Calculated properties

| crystal | symmetry | case | theory | remark | result |
|---|---|---|---|---|---|
| bare Pt(111) | - | Si atom (in SiH2; bonded to 2 H, and to 2 Pt of the surface) of the adsorbed product of the step SiH2Cl* → SiH2* + Cl* (earlier: SiH2Cl2 dissociates at its bond to Cl), coverage 0.94 per nm² | PBEsol ΔSCF on r2SCAN+rVV10 geometries | its lab check passed, but had no case like this; the program warned about the relaxation's electronic state; the product may have lower forms | Si 2p3/2 core-level binding energy relative to E<sub>F</sub> (calibrated against one experimental peak) 99.41 eV |
| substitutional Sb at a Si site of the coincidence interface joining Si-terminated CoSi<sub>2</sub>(111) to N-terminated wurtzite AlN(000-1) | - | substituting for Si 2.1 Å from the interface plane, one solute atom per 1.10 nm², matched at 9:13 surface cells, rotated by 13.9°, AlN strained by 0.7% and 0.7% | r2SCAN | not checked against measurements; an idealized interface, with no sites tried inside the AlN | bulk-to-segregation-site energy difference for the solute, substitutional in bulk CoSi<sub>2</sub> as reference (negative = exothermic segregation) -0.45 eV |
| amorphous phase of In-Ga-Zn-O with 1:4:1 cation stoichiometry | - | H atom (of a hydroxyl; nearest O at 0.965 and 2.16 Å; its O has In at 2.08 Å (which has 5 O), Ga at 2.13 Å (5 O), In at 2.36 Å (6 O)) at interstitial H (charge -1; as a hydroxyl; nearest metals Ga at 2.5 Å, Ga at 2.7 Å, In at 2.7 Å, In at 2.7 Å and Zn at 2.8 Å) | HSE06 on r2SCAN geometries | such values missed their lab check, which had only other elements; a learned potential made the glass; metals trap two of the electrons, and in HSE06 such forms are almost never as stable as charge +1; includes a lasting rearrangement of the glass | ²H quadrupolar coupling constant (C_Q) 0.298 MHz; η (EFG) 0.03 |
| amorphous phase of In-Ga-Zn-O with 5:1:6 cation stoichiometry | - | In atom (bonded to 5 O; 2.82 Å from the defect) at an O vacancy holding one H (charge +1; as H on metal; the missing O was bonded to 3 In and 1 Ga; nearest metals Ga at 1.7 Å, In at 2.4 Å, In at 2.4 Å, In at 2.8 Å and Zn at 3.5 Å) | LAK on r2SCAN geometries | such values missed their lab check, which had only other elements; a learned potential made the glass | ¹¹⁵In NQCC (C_Q) 256 MHz |
| O out-diffusion at the Al/Ru-terminated RuAl(110) surface | - | weakest-bound O_ads of 4 per cell (5.3 atoms nm⁻²), starting 2.15–4.3 Å below the surface and ending in the first 2.15 Å below it, both at minimum-energy sites, coadsorbates staying on the surface | RPBE on rescaled rev-vdW-DF2 geometries | not checked against measurements | overall activation energy (no ZPE) 1.05 eV |
| Ru<sub>2</sub>Al<sub>3</sub> | No. 139 | Os<sub>2</sub>Al<sub>3</sub>-type, (001)[010] shear, other stress components relaxed | r2SCAN | - | relative volume change at 1.4% shear strain 0.0 %; relative volume change at 3.5% shear strain 0.1 %; relative volume change at 7% shear strain 0.4 %; relative volume change at 10.5% shear strain 0.9 %; relative volume change at 14% shear strain 1.6 %; relative volume change at 17.5% shear strain 2.5 % |
| (chd)Ir* + O* -> Ir* + cyclo[CH(O)CHCH<sub>2</sub>CH<sub>2</sub>CHCH]* on iridium(100) | - | chd: 1,3-cyclohexadiene | optB88-vdW//rev-vdW-DF2 | the same calculation in rev-vdW-DF2 missed its lab check; the saddle is only one stage's, and another may be higher; DFT didn't follow the whole path | reaction barrier referenced to the separately adsorbed reactants 2.04 eV |
| the reaction SiCl3OH* → SiCl3* + OH* on Si-terminated tetragonal WSi2(112) precovered with 12.9 O per nm² | - | 1.24 nm² cell | r2SCAN+rVV10//rev-vdW-DF2 | not checked against measurements; the surface itself rearranges; it may split as it lands; the layer rearranges into a higher form than its reference, and a lower one may exist; may include a further rebuilding of the surface | reaction energy at infinite separation of the adsorbed species -0.29 eV |
| the third transition state in the aqueous cleavage of the Si-N bond of SiF3-N(SiH3)2 (a cluster model of silicon nitride) by H2O2 (keeping its O-O bond) | - | 3 further explicit waters, etchant at 1 mol/L, associative path; at this point: H transfer | B3LYP-D4/C-PCM | - | Si–N distance to the leaving group 1.817 Å; imag. freq. (abs. value) 1003 cm⁻¹ |
| gaseous BCl(OH) | - | name: chloro(hydroxo)boron | G0W0@ωB97X-D3(BJ)//ωB97X-D3(BJ) | not checked against measurements | binding energy of occupied level 7, counted from the highest, with levels of like energy grouped 15.4 eV; binding energy of occupied level 8, counted from the highest, with levels of like energy grouped 15.7 eV; binding energy of occupied level 9, counted from the highest, with levels of like energy grouped 16.1 eV; binding energy of occupied level 10, counted from the highest, with levels of like energy grouped 20.1 eV; binding energy of occupied level 11, counted from the highest, with levels of like energy grouped 25.9 eV; binding energy of occupied level 12, counted from the highest, with levels of like energy grouped 33.2 eV |
| diamond-cubic Ge | No. 227 | pair made of a substitutional bismuth atom and a substitutional carbon atom, spin state with total moment 0 μB for defect charge +1 and 1 μB for defect charge 0 | DD-r2SCAN | such values missed their lab check | vertical photoionisation energy for electron release from charge state 0 0.68 eV |
| m-HfO<sub>2</sub> | - | pair made of hydrogen in an interstitial position and interstitial oxygen, N↑ − N↓ equivalent to 1 μB at q = -2 and 0 μB at q = -3, higher-lying local minimum at q = -2 | HISS | one charge is never the lowest (negative U); the pair isn't bound at some charges; the host also self-traps holes; such barriers missed their lab check, and real ones can be far lower | non-radiative hole-capture barrier by Marcus theory, starting from charge state -3 0.27 eV |
| thermal ALD of TaN on N-terminated ε-TaN(10-11) from TaI5, then H2, then NH3 | - | doses: 10 Pa for 2 s then 100 Pa for 10 s then 100 Pa for 10 s, with 5 s purges | a mean-field microkinetic model on RPBE//rev-vdW-DF2 (worse than guessing on published processes) | this model missed its lab check; the model lacks some of a nitride's states, so a lack of growth may be false; no growth of TaN; that may be false, as this functional puts deposition too far uphill; not yet steady | net N atom uptake per ALD cycle at 200 °C 0.00 atoms/nm²; net Ta atom uptake per ALD cycle at 200 °C 0.00 atoms/nm² |
| amorphous In-Ga-O with In:Ga = 3:1 | - | O atom (bonded to 1 In and 2 Ga at 1.83 to 2.15 Å), quenched structure 8, no defects | r2SCAN with semicore states | such values missed their lab check; a learned potential made the glass | C_Q (e²qQ/h) of ¹⁷O 4.90 MHz |
| amorphous In-Zn oxide (In:Zn = 5:1) | - | O atom (bonded to 4 In at 2.07 to 2.33 Å), defect-free, quenched sample 7 | r2SCAN with semicore states | such values missed their lab check; a learned potential made the glass | C_Q (e²qQ/h) of ¹⁷O -3.47 MHz |
| second transition state in the aqueous cleavage of the Si-O bond of Si(OH)3-OGe(OH)3 (a cluster model of SiGe's oxide) by OH⁻ with N(CH3)4⁺ | - | 3 further explicit waters, etchant at 1 mol/L, its parts already together, associative path; at this point: Si-O breaks | ωB97M-V/SMD//B3LYP-D4 | - | Si-O Wiberg bond order (bond to the leaving group) 0.25; partial charge on the central Si from IAO population analysis 1.88 e; IAO atomic charge on the departing O atom -0.98 e |
| rutile GeO<sub>2</sub> (P42/mnm) with a 4.17% Mo fraction on the Ge sublattice (1.5×10²¹ cm⁻³) | - | without spin-orbit coupling, periodic arrangement of neutral dopant atoms, undoped bulk r2SCAN cell dimensions | r2SCAN | not checked against measurements | CBM weight on Mo 0.6 %; CB edge exchange splitting (minority spin minus majority spin) 0.016 eV |
| bare Al(111) | - | O atom (in CH2O; bonded to C, and to 2 Al of the surface) of the adsorbed product of the step OMe* → H2C=O* + H* (earlier: OMe is adsorbed alone), coverage 0.91 per nm² | RPBE ΔSCF on r2SCAN+rVV10 geometries | its lab check passed, but had no case like this; the product may have lower forms | O 1s core-level binding energy relative to E<sub>F</sub> (calibrated against one experimental peak) 531.85 eV |
| reaction Si2H6* → 2 SiH3* on Ni/Si-terminated NiSi(111) precovered with 1.3 iPr-amd per nm² | - | 1.54 nm² cell, iPr-amd: N,N'-diisopropylacetamidinate | harmonic transition-state theory on optB88-vdW//rev-vdW-DF2 | the same calculation in rev-vdW-DF2 missed its lab check on clean surfaces' barriers; an adsorbed state may be short-lived | log10 of the forward rate coefficient in s⁻¹ at 200 °C 2.1; log10 of the forward rate coefficient in s⁻¹ at 300 °C 3.6; log10 of the forward rate coefficient in s⁻¹ at 400 °C 4.6 |
| amorphous SiOₓ with x = 1.75 (modelled as Si40O70) | - | reaction Si-Si + H2 → Si-H + H-Si of one molecule with one Si-Si bond, at one 2.35 Å bond picked as typical, with the attacked Si bonded to 3 O and 1 Si, and the leaving Si to 3 O and 1 Si at angles of 105°, 112° and 116° to the bond | rev-vdW-DF2 on r2SCAN+rVV10 geometries | barely checked against measurements; the glass is a bond-switching model; other bonds change too; probably about 0.2 eV too low, to judge by coupled cluster on molecules | E(TS) − E(free molecule) − E(empty glass) 2.80 eV; E<sub>TS</sub> − E(lowest state of the molecule beside the bond) 2.89 eV |
| YAG (Y3Al5O12) | Ia-3d | interstitial Pd | G0W0 from r2SCAN + r2SCAN relaxation energies | a lower state may be missing; less sure for a partly filled d or f shell; the host's gap may be too narrow; not converged with the cell's size; not checked against measurements | trap level E<sub>t</sub> − E<sub>v</sub> (2+/+) 2.96 eV; trap level E<sub>t</sub> − E<sub>v</sub> (+/0) 3.81 eV |
| clean AlN(10-10) slab | - | Ru atom (bonded to 5 C, and to 2 N and 2 Al of the surface) of adsorbed RuCp2 (with a ligand detached from its metal), coverage 1.08 × 10¹⁴ cm⁻² | r2SCAN ΔSCF on r2SCAN+rVV10 geometries | not checked against measurements; partly dissociated, with a bond stretched by over 18%; less sure for a transition metal in a compound | core-level Ru 3d5/2 binding-energy shift (relative to Ru bonded to 10 C in gaseous RuCp2) 0.37 eV; initial-state part of the Ru 3d5/2 shift (relative to Ru bonded to 10 C in gaseous RuCp2) 2.01 eV; final-state (screening) part of the Ru 3d5/2 shift (relative to Ru bonded to 10 C in gaseous RuCp2) -1.64 eV |
| gaseous SeOF3 | - | name: trifluorooxoselenium | G0W0@ωB97X-D3(BJ)//ωB97X-D3(BJ) | not checked against measurements | binding energy of occupied level 7, counted from the highest, with levels of like energy grouped 16.4 eV; binding energy of occupied level 8, counted from the highest, with levels of like energy grouped 16.7 eV; binding energy of occupied level 9, counted from the highest, with levels of like energy grouped 17.3 eV; binding energy of occupied level 10, counted from the highest, with levels of like energy grouped 18.1 eV; binding energy of occupied level 11, counted from the highest, with levels of like energy grouped 19.1 eV; binding energy of occupied level 12, counted from the highest, with levels of like energy grouped 19.6 eV |
| Al(Me-amd)(C2H5) adsorbed on Al/Cu-terminated θ-CuAl2(101) | - | Me-amd: N,N'-dimethylacetamidinate | rev-vdW-DF2 | - | nearest surface Cu distance from adsorbate Al 2.37 Å; d<sub>min</sub>(Al_ads-Al_surf) 2.91 Å; nearest surface Al distance from adsorbate N 2.07 Å; max. Al-C bond length (adsorbate) 2.47 Å; longest carbon-carbon bond length in the adsorbate 1.53 Å; max. Al-N bond length (adsorbate) 2.07 Å |